DFT results

When a nickel atom occupying a palladium lattice site (Ni<sub>Pd</sub>) in Pt<sub>3</sub>Pd<sub>2</sub> (space group C2/m, monoclinic) (site fraction 1/12) is calculated with PBEsol (remark: doubtful), the electronic density of states near the Fermi level (within about 0.4 eV) is 1.523 states/eV per atom.

When TiNbSi<sub>4</sub> (space group P2<sub>1</sub>/m, monoclinic) is calculated with MS2, the electronic density of states near the Fermi level (within about 0.4 eV) is 0.387 states/eV per atom.

We ran PBE on HfZrTiN<sub>3</sub> (space group P3m1, trigonal) and found that its electronic density of states near the Fermi level (within about 0.4 eV) is 0.348 states/eV per atom.

When face-centered cubic palladium is calculated with PBEsol (remark: doubtful), the electronic density of states near the Fermi level (within about 0.4 eV) is 1.619 states/eV per atom.

When a copper atom occupying a platinum lattice site (Cu<sub>Pt</sub>) (next to 4 Ge, 4 Pt and 2 Si) in Pt<sub>2</sub>GeSi (space group Pmc2<sub>1</sub>, orthorhombic) (site fraction 1/16) is calculated with PBE, the electronic density of states near the Fermi level (within about 0.4 eV) is 0.272 states/eV per atom.

We ran PBE on an iron atom occupying a nickel lattice site (Fe<sub>Ni</sub>) in MnP-type nickel monosilicide (space group Pnma, orthorhombic) (with 12.5% iron) and found that its electronic density of states near the Fermi level (within about 0.4 eV) is 0.312 states/eV per atom.

When a neutral Ge-on-Si antisite (next to 5 Si and 5 W) in W3Ge2Si4 (space group Fmm2) (27-atom cell) is calculated with PBEsol, the electronic density of states near the Fermi level (within about 0.4 eV) is 0.186 states/eV per atom.

When SrAuSi<sub>3</sub> (space group I4mm, tetragonal) is calculated with RPBE, the electronic density of states near the Fermi level (within about 0.4 eV) is 0.282 states/eV per atom.

We ran PBEsol on Fe<sub>3</sub>NiB<sub>4</sub> (space group Pmn2<sub>1</sub>, orthorhombic) and found that its electronic density of states near the Fermi level (within about 0.4 eV) is 0.654 states/eV per atom, its spin polarization ratio near the Fermi energy is -51.11 % and its maximum atom-resolved spin moment is 1.142 μB.

When PdNiSi2 (space group Pmn21) is calculated with PBEsol, the electronic density of states near the Fermi level (within about 0.4 eV) is 0.306 states/eV per atom.

We ran revPBE on a tin atom occupying a mercury lattice site (Sn<sub>Hg</sub>) in CsHg<sub>2</sub> (space group Fd-3m, cubic) (with 25% tin) (remark: doubtful) and found that its electronic density of states near the Fermi level (within about 0.4 eV) is 0.508 states/eV per atom.

When hexagonal Mg<sub>2</sub>Ni (space group P6<sub>2</sub>22, hexagonal) is calculated with PBE, the electronic density of states near the Fermi level (within about 0.4 eV) is 0.517 states/eV per atom.

We ran r²SCAN on a neutral Pt vacancy in Pt3Cd (space group Pm-3m) (32-atom cell) and found that its electronic density of states near the Fermi level (within about 0.4 eV) is 0.782 states/eV per atom.

When a germanium atom occupying a silicon lattice site (Ge<sub>Si</sub>) in pentatitanium trisilicide (space group P6<sub>3</sub>/mcm, hexagonal) (with 16.7% germanium) is calculated with RPBE, the electronic density of states near the Fermi level (within about 0.4 eV) is 0.685 states/eV per atom.

When Zr<sub>2</sub>CN (space group P4/mmm, tetragonal) is calculated with PBE, the electronic density of states near the Fermi level (within about 0.4 eV) is 0.264 states/eV per atom.

When Au substituting for Pd (4-fold site) in Pd2Si (space group Pnma) (1 in 16) is calculated with r²SCAN, the electronic density of states near the Fermi level (within about 0.4 eV) is 0.170 states/eV per atom.

We ran PBE on Mn<sub>3</sub>Au<sub>3</sub>Sn<sub>2</sub> (space group Amm2, orthorhombic) and found that its electronic density of states near the Fermi level (within about 0.4 eV) is 0.684 states/eV per atom, its spin polarization ratio near the Fermi energy is -44.36 % and its maximum atom-resolved spin moment is 3.602 μB.

When W substituting for Zr (14-fold site) in ZrTi2O (space group Cmmm) (12.5% W) is calculated with WC, the electronic density of states near the Fermi level (within about 0.4 eV) is 0.770 states/eV per atom.

When Nb<sub>3</sub>CN<sub>2</sub> (space group P-6m2, hexagonal) is calculated with LDA, the electronic density of states near the Fermi level (within about 0.4 eV) is 0.421 states/eV per atom.

When Ag substituting for Au (next to 2 Cu and 6 Sn) in Au2CuSn3 (space group P-3m1) (8.33% Ag) is calculated with PBEsol, the electronic density of states near the Fermi level (within about 0.4 eV) is 0.328 states/eV per atom.

When neutral antisite nickel on the aluminum sublattice (Ni<sub>Al</sub>) (next to 6 Al and 4 Ni) in Rh<sub>2</sub>Ni<sub>3</sub>Al<sub>10</sub> (space group P4/mmm, tetragonal) (simulation box of 30 atoms) is calculated with PBEsol, the electronic density of states near the Fermi level (within about 0.4 eV) is 0.449 states/eV per atom.

When a selenium atom occupying an arsenic lattice site (Se<sub>As</sub>) in pyrite-type silicon diarsenide (space group Pa-3, cubic) (site fraction 1/16) is calculated with PBE+D3(BJ), the electronic density of states near the Fermi level (within about 0.4 eV) is 0.209 states/eV per atom.

We ran r²SCAN on TiPt<sub>7</sub>Si<sub>8</sub> (space group Pm, monoclinic) and found that its electronic density of states near the Fermi level (within about 0.4 eV) is 0.347 states/eV per atom.

We ran RPBE+D3 on BaAg<sub>2</sub>As<sub>2</sub> (space group I4/mmm, tetragonal) and found that its electronic density of states near the Fermi level (within about 0.4 eV) is 0.344 states/eV per atom.